Computed values

crystal  space group  method  spin moment of V [μB]
BaV6O11  P63/mmc  SCAN  1.40
full-Heusler Ru2VSi  -  r²SCAN+rVV10  0.93